- hexagonal Ni₂GaSi (P6̄m2, no. 187): r²SCAN ΔHf -0.4 eV per atom